Calculated properties

* InCa3P3 (space group Pnma): r2SCAN highest phonon frequency 338 cm-1, highest longitudinal phonon frequency at gamma 338 cm-1, mean phonon frequency 188 cm-1, Debye temperature of the mean phonon frequency 362 K, widest phonon gap 0 cm-1, zero point energy 35.1 meV/atom
* Ca2Se3O8 (space group P-1): r2SCAN highest phonon frequency 927 cm-1, highest longitudinal phonon frequency at gamma 927 cm-1, mean phonon frequency 348 cm-1, Debye temperature of the mean phonon frequency 667 K, widest phonon gap 87 cm-1, zero point energy 64.7 meV/atom
* SnCaBa (space group P4/nmm): r2SCAN highest phonon frequency 216 cm-1, mean phonon frequency 103 cm-1, Debye temperature of the mean phonon frequency 198 K, widest phonon gap 0 cm-1, zero point energy 19.2 meV/atom, isochoric specific heat at 298 K 0.246 J/(g K)
* ZrAgKSeS2 (space group P2_1/m): r2SCAN highest phonon frequency 328 cm-1, highest longitudinal phonon frequency at gamma 328 cm-1, mean phonon frequency 158 cm-1, Debye temperature of the mean phonon frequency 304 K, widest phonon gap 0 cm-1, zero point energy 29.5 meV/atom
* IrCrYO6 (space group P-31c): r2SCAN+U highest phonon frequency 717 cm-1, mean phonon frequency 370 cm-1, Debye temperature of the mean phonon frequency 709 K, widest phonon gap 77 cm-1, zero point energy 68.7 meV/atom, isochoric specific heat at 298 K 0.393 J/(g K)
* orthorhombic-I zirconium dioxide (space group Pbca): r2SCAN highest phonon frequency 798 cm-1, highest longitudinal phonon frequency at gamma 798 cm-1, mean phonon frequency 374 cm-1, Debye temperature of the mean phonon frequency 717 K, widest phonon gap 7 cm-1, zero point energy 69.5 meV/atom [observed: ZrO2 (fluorite, Fm-3m): zone-centre LO phonon 680 cm⁻¹]
* TlCdCl3 (thallium cadmium chloride) (space group Pnma): r2SCAN+rVV10 highest phonon frequency 245 cm-1, mean phonon frequency 120 cm-1, Debye temperature of the mean phonon frequency 231 K, widest phonon gap 0 cm-1, zero point energy 22.4 meV/atom, isochoric specific heat at 298 K 0.284 J/(g K)
* alpha-LiAlO2 (space group R-3m): r2SCAN highest phonon frequency 856 cm-1, highest longitudinal phonon frequency at gamma 856 cm-1, mean phonon frequency 459 cm-1, Debye temperature of the mean phonon frequency 880 K, widest phonon gap 0 cm-1, zero point energy 85.3 meV/atom [observed: LiAlO2 (phase not stated): Debye temperature 676 K (calorimetric, low-temperature heat capacity)]
* MgBa2H6 (space group P-3m1): r2SCAN highest phonon frequency 1245 cm-1, mean phonon frequency 597 cm-1, Debye temperature of the mean phonon frequency 1145 K, widest phonon gap 157 cm-1, zero point energy 111.0 meV/atom, isochoric specific heat at 298 K 0.398 J/(g K)
* Cd3(BO3)2 (cadmium orthoborate) (space group Pnnm): r2SCAN highest phonon frequency 1353 cm-1, highest longitudinal phonon frequency at gamma 1353 cm-1, mean phonon frequency 450 cm-1, Debye temperature of the mean phonon frequency 863 K, widest phonon gap 227 cm-1, zero point energy 83.7 meV/atom
* ZnLa2S4 (space group Pnma): r2SCAN+rVV10 highest phonon frequency 351 cm-1, highest longitudinal phonon frequency at gamma 351 cm-1, mean phonon frequency 175 cm-1, Debye temperature of the mean phonon frequency 336 K, widest phonon gap 0 cm-1, zero point energy 32.5 meV/atom
* ZnInPS (space group R3m): r2SCAN highest phonon frequency 382 cm-1, highest longitudinal phonon frequency at gamma 366 cm-1, mean phonon frequency 202 cm-1, Debye temperature of the mean phonon frequency 388 K, widest phonon gap 14 cm-1, zero point energy 37.6 meV/atom
* Ag6Te2Se (space group C2/m): r2SCAN (remark: has imaginary modes; may be too low, without LO-TO splitting) highest phonon frequency 159 cm-1